Simulation summary

Formula & Symmetry & Case & Method & Remark & Result \\
\hline
Cu3Zn & Pm-3m & (111) surface, 8.4 Å film & AM05 & - & density of states within about 0.2 eV of the Fermi level 0.389 states/eV per atom \\
trigonal Rb$_{3}$NaW$_{2}$O$_{8}$ & #164 & vanadium-for-tungsten substitution, 1 in 6 & LC-ωPBE & doubtful: the run may have ended in a false, metastable or unconverged electronic or spin state & calculated widest gap near the Fermi level 7.376 eV; calculated gap between filled and empty levels 0.000 eV; largest spin moment on one atom 0.457 μB \\
V3SiC & Cmcm & - & DFT-HSE06 & - & density of states within about 0.4 eV of the Fermi level 0.407 states/eV per atom \\
orthorhombic ordered ZnS$_{0.25}$Se$_{0.25}$Te$_{0.5}$ & Amm2 & - & DFT-PBEsol & - & density 5.375 g/cm³; mean distance to the nearest neighbour 2.447 Å; lattice constant a 4.101 Å; lattice constant b 8.203 Å; lattice constant c 11.53 Å; mean distance from Zn to its 4 nearest neighbours 2.510 Å \\
rhombohedral In$_{7}$Te$_{10}$ & #155 & - & evGW@r2SCAN & - & calculated widest gap near the Fermi level 2.171 eV; calculated gap between filled and empty levels 2.171 eV \\
Hg2Zn3Se5 & Cm & neutral Se-on-Hg antisite (site 2 of 2), 30-atom cell, from the pure elements & SG4 & doubtful: it includes the strain energy of another functional's geometry & defect formation energy 1.4 eV \\
orthorhombic InGeI$_{3}$ & #63 & Tl$_{\mathrm{In}}$ center, 1 in 6 & DFT-r2SCAN & - & calculated widest gap near the Fermi level 1.850 eV; calculated gap between filled and empty levels 1.850 eV \\
(110) tetragonal Pt$_{5}$Ag surface & #123 & 9.8 Å film & DFT-HSE06 & - & calculated band gap 0.0 eV \\
Mn3Sb & - & (111) film, about 9 Å thick, with Fe for the outermost Mn & DFT (LDA) & - & density of states within about 0.2 eV of the Fermi level 0.921 states/eV per atom; spin polarisation near the Fermi level 11.79 %; largest spin moment on one atom 2.103 μB \\
Nb2Co2Cu & P4/mbm & - & vdW-DF2 & - & calculated band gap 0.0 eV \\
BaSc2O4 & Cmcm & S substituting for O (next to 3 Sc), 1 in 24 & ωB97X & - & calculated widest gap near the Fermi level 8.399 eV; calculated gap between filled and empty levels 8.399 eV \\
(001) orthorhombic WPt$_{3}$ surface & #59 & 9.7 Å film & HSEsol+SOC & - & density of states within about 0.2 eV of the Fermi level 0.448 states/eV per atom \\